NdMg$_4$Ga$_2$ [Cmmm]; DFT-r2SCAN (remark: 4f moments left out); net moment: 0.00 μB per atom
SrBON (10-11) [R-3c]; DFT-r2SCAN; surface energy: 0.92 J/m²
SrSCl [Cmce]; DFT-HSE06; computed least direct gap: 3.45 eV
AgGa(SO4)2 [C2/m], (11-2) surface; DFT-r2SCAN; surface energy: 0.40 J/m²
Ba$_4$BiInO$_8$ (100) [C2/m]; DFT-r2SCAN; ionization potential: 3.70 eV
LaYIn$_6$ [P4/mmm]; DFT-r2SCAN; spin polarisation of the current, negative for the minority spin: 0.00 %; lowest plasma frequency of any direction: 5.75 eV; highest plasma frequency of any direction: 5.84 eV; resistivity times mean free path: 12.9 10⁻¹⁶ Ω m²; resistivity times mean free path, along the best axis: 12.7 10⁻¹⁶ Ω m²; resistivity times mean free path, along the worst axis: 12.9 10⁻¹⁶ Ω m²
GdAgTe$_2$ [P-42$_1$m]; DFT-r2SCAN; net moment: 0.00 μB per atom
TiCo$_4$Al$_3$ [I4/mmm]; G0W0 from r²SCAN; lifetime of electrons at 2 eV by G0W0: 8.3 fs; inelastic mean free path of electrons at 2 eV by G0W0: 1.82 nm; inelastic mean free path of electrons at 5 eV by G0W0: 1.1 nm; lifetime of holes at 2 eV by G0W0: 6.4 fs; inelastic mean free path of holes at 2 eV by G0W0: 0.6 nm
Sr$_2$NbO$_4$ (001) [I4/mmm]; DFT-r2SCAN; surface energy: 0.85 J/m²
Y$_{12}$Ni$_6$Zn [Im-3]; DFT-r2SCAN; volume: 23.9 Å³ per atom
ordered Cd$_{0.5}$Zn$_{0.5}$Sb (001) [P2$_1$2$_1$2$_1$]; r²SCAN+rVV10; ionization potential: 4.61 eV
Ga$_2$SiSe [I-42d]; Boltzmann equation in r²SCAN; share of the lattice thermal conductivity that is tunnelling between modes at 300 K by the Boltzmann equation in r2SCAN: 1.18 %; ratio of the best direction's lattice thermal conductivity to the worst's at 300 K by the Boltzmann equation in r2SCAN: 1.10; lattice thermal conductivity in its worst direction at 300 K by the Boltzmann equation in r2SCAN: 10.74 W/(m K); mean width of the phonons, as a share of their frequency, at 300 K by the Boltzmann equation in r2SCAN: 0.83 %; mean lattice thermal conductivity at 300 K by the Boltzmann equation in r2SCAN: 11.47 W/(m K)